Q: What does rMS-RPBEl give for Mo2CrRuN4 (space group P3m1) (P3m1 order with 4% unlike pairs) (remark: doubtful: it includes the strain energy of another functional's geometry)?
A: The E − E(P-3m1 order, 18% unlike pairs) is 23.08 meV/atom.